First-principles data

Hf₄Al₂CB in P3̄m1; PET-MAD-S 1.6 (machine-learned potential); B0 112 GPa
ZrIr₂Zn in P4/mmm; HSE12s; B0 224 GPa